We ran SCAN+rVV10 on C2N4O4S3 (C2/c) (at a pressure of 1.5 GPa) and found that its computed min. direct gap is 1.909 eV. We ran r²SCAN-L on Ti5Ru3 (P4/mmm) and found that its density of states within about 0.2 eV of the Fermi energy is 0.728 states/eV per atom.